Calculated properties

| Compound | Space group | Case | Functional | b* | C* (CIE L*C*h) | Solar absorptance αs (flat surface) [%] | Luminous transmittance in daylight (10 nm film) [%] | Width of the photon-energy interval showing hyperbolic behaviour [eV] | Reflectance contrast between polarisations at 800 nm [points] |
|---|---|---|---|---|---|---|---|---|---|
| MgPd5In3Si | R3m | wavelength: 800, thickness: 10 | DFT (PBEsol) | 6 | 7 | 34 | 43 | 0.00 | 6 |